Computed values

atomic B adsorbed on Ir(211) precovered with 3.7 B per nm², 1.09 nm² cell by rev-vdW-DF2 -> d(B_ads–Ir_surf), shortest 2.07 Å
3C-GaP, substitutional Pt impurity at the Ga site (PtGa), net magnetization 2 μB (q = +1), 3 μB (q = 0) by r2SCAN meta-GGA (remark: the spin is unsure; such energies were too low in their lab check) -> vertical PL energy, conduction band electron captured by the defect at q = +1 1.54 eV, vertical excitation energy from the defect level to the CBM, initial charge state 0 1.74 eV, vertical transition energy for radiative hole capture, initial charge state 0 0.11 eV, vertical photoionization energy for hole emission from charge state +1 0.30 eV
atomic F adsorbed on Ru/Si-terminated CsCl-type RuSi(110) precovered with 10.3 F per nm², 0.97 nm² cell by rev-vdW-DF2 (remark: the surface itself rearranges; the layer rearranges into a lower form than its reference; an adsorbed state may be short-lived; the search may have missed a lower arrangement of the layer; may include a further rebuilding of the surface; the layer is metastable) -> d(F_ads–Si_surf), shortest 1.60 Å
Ca-doped polar orthorhombic Hf₀.₂₅Zr₀.₇₅O₂ (Pca2₁) with Ca on 3.12% of cation sites and charge-compensating vacancies on 1.56% of O sites, stress-free boundary conditions, one quasirandom Zr₂₄Hf₇CaO₆₃ simulation cell, whole-cell polarization switching that swaps polar and spacer layers by r2SCAN meta-GGA (remark: the same calculation in r2SCAN+rVV10 missed its lab check; real films switch at far lower fields) -> homogeneous-switching coercive field from the path's steepest slope, forward 9.5 MV/cm, intrinsic coercive field for backward switching, from the steepest slope of the energy path 8.7 MV/cm